Computed values

| compound | space group | case | measured | theory | remark | result |
|---|---|---|---|---|---|---|
| SrNbPS₆ | P312, No. 149 | - | - | r2SCAN | doubtful: it includes the strain energy of another functional's geometry | E_f -0.91 eV per atom |
| Hf₂TiNiSi₈ | Pm, No. 6 | +4.5% equibiaxial strain in (001), other strain components zero | - | PBE | - | near-Fermi-level density of states (DOS, window half-width ≈ 0.4 eV) 0.320 states/eV per atom |
| 10H-zinc sulphide | - | P63mc before relaxation | ZnS (phase not stated): band gap = 3.6 eV (300 K) | HSE06 | - | calculated energy band gap 3.41 eV |
| Li₂FeTe₂ | P-4m2, No. 115 | nonmagnetic calculation | - | revPBE | - | mean atomic volume 24.6 Å³ per atom |
| t-zirconium dioxide | - | under biaxial strain of +2% in the (001) plane | ZrO2 (tetragonal, P42/nmc): refractive index = 2.05 (film, visible region, approximate); unstrained ZrO2 (phase not stated): size of the birefringence = 0.07; unstrained ZrO2 (tetragonal, P42/nmc): electronic permittivity = 4.9 (average over directions) | PBEsol | - | mean clamped-ion dielectric constant 5.591; polarization-averaged long-wavelength refractive index 2.365; ne − no -0.206 |
| Ti₄Al₂CN | P-3m1, No. 164 | - | - | PET-OMAD-S (machine-learned potential) | - | mean atomic volume 13.2 Å³ per atom |
| Zn3CTe | Pmmm | at 8 GPa | - | LDA | - | mean atomic volume 15.2 Å³ per atom |
| TaW₂Mo | C2/m, No. 12 | ordered C2/m structure with 44% unlike-atom pairs | - | EAM (force field) | - | mean atomic volume 16.3 Å³ per atom |